DFT results

gas-phase dissociative electron attachment e⁻ + Mn(OH)(Me-amd) → Mn(Me-amd) + OH⁻, Me-amd: N,N'-dimethylacetamidinato by PBE0-D3(BJ)//ωB97X-D3(BJ) (remark: not checked against measurements) → thermochemical threshold at 0 K 2.71 eV